First-principles data

When an ordered monolayer of the alcohol C8H18O (R-OH → RO* + ½ H2, R = octyl) on bare Ir(111) substrate (1-molecule cell, 3.93 molecules/nm²) is calculated with r²SCAN+rVV10 on rev-vdW-DF2 geometries (remark: not checked against measurements), the work function of the uncoated surface is 5.64 eV. When the aqueous cleavage of the Si-Si bond of SiH2(SiH3)-SiH3 (a cluster model of silicon) by F⁻ (4 further explicit waters, etchant at 1 mol/L, associative path) is calculated with DLPNO-CCSD(T)/CBS//B3LYP-D4 plus ωB97M-V/SMD solvation (remark: this method missed its lab check), the Gibbs energy of the reactant complex relative to the separated reactants (25 °C) is 33.3 kJ/mol, the Gibbs energy of the first transition state relative to the separated reactants (Si-F forms, 25 °C) is 74.1 kJ/mol, the Gibbs energy of the first intermediate relative to the separated reactants (adduct, 25 °C) is 60.9 kJ/mol, the Gibbs energy of the second transition state relative to the separated reactants (Si-O forms and Si-Si breaks, 25 °C) is 109.3 kJ/mol, the Gibbs energy of the second intermediate relative to the separated reactants (with the bond broken and a new group on the center, 25 °C) is 100.4 kJ/mol and the Gibbs energy of the third transition state relative to the separated reactants (2 H transfers, 25 °C) is 120.3 kJ/mol. When a Ga atom (bonded to 5 O; 2.39 Å from the defect) at an O vacancy holding two H (charge 0; as two H on metals; the missing O was bonded to 3 Ga; nearest metals Ga at 1.8 Å, Ga at 1.9 Å, Ga at 2.0 Å, Ga at 2.8 Å and Ga at 3.2 Å) in amorphous-phase Ga2O3 is calculated with DFT-r2SCAN (remark: such values missed their lab check; a learned potential made the glass), the quadrupole coupling C_Q of ⁷¹Ga is -17.2 MHz and the field-gradient asymmetry η is 0.35. We ran r²SCAN+rVV10 on WOCl4 adsorbed on the bare (111) facet of Rh (intact molecule, surface coverage 1.01 nm^-2) (remark: partly dissociated, with a bond stretched by over 18%; at best metastable, as a reacted form is lower in r2SCAN+rVV10) and found that its shortest bond from adsorbate W to surface Rh is 2.45 Å, its shortest bond from adsorbate Cl to surface Rh is 2.39 Å, its shortest bond from adsorbate O to surface Rh is 2.13 Å, its largest change in W-Cl bond length on adsorption is 0.606 Å and its largest change in W-O bond length on adsorption is 0.064 Å. When h-BN monolayer (free-standing) with a four-atom hole from one N and its three neighbours, 6 rim atoms each holding one H, plus one Si atom (where the atom lands) is calculated with r²SCAN+rVV10, the computed gap between the filled and empty levels at Γ (in a periodic sheet of 74 atoms) is 2.02 eV. We ran DD-PBE0 on HSE06 geometries on a Sc-for-Hf substitution (ScHf) in ferroelectric orthorhombic HfO2 (charge +1, spin 1, about C1 symmetry, nucleus: O with 3 Hf at 2.02 to 2.22 Å, 2.57 Å from the atom with the most spin) (remark: a lower, rearranged state exists; the electron may be partly the host's own) and found that its isotropic ¹⁷O hyperfine coupling a is -6.80 MHz, its axial ¹⁷O hyperfine coupling b (A∥ = a + 2b) is -7.94 MHz, its quadrupole coupling eQVzz/h of ¹⁷O is 2.06 MHz and its net spin on the atom (in its Voronoi cell) is 0.092 electrons. We ran LAK on r²SCAN geometries on an O atom (bonded to 1 In and 2 Ga; 3.01 Å from the defect) at interstitial H (charge +1; as a hydroxyl; nearest metals Ga at 2.4 Å, In at 2.6 Å, Ga at 2.9 Å, In at 2.9 Å and In at 3.1 Å) in a-InGaO (In:Ga = 2:1) (remark: such values missed their lab check; a learned potential made the glass) and found that its quadrupole coupling C_Q of ¹⁷O is 2.30 MHz. We ran optB88-vdW//rev-vdW-DF2 on Al(C2H5)3 adsorbed on the CO-precovered Al-terminated RuAl(100) surface (7.4 CO/nm²) (slab area 1.07 × 10⁻¹⁴ cm² per cell) (remark: the same calculation in rev-vdW-DF2 missed its lab check on clean surfaces; the layer rearranges into a lower form than its reference) and found that its adsorption energy (negative if bound) is -1.37 eV.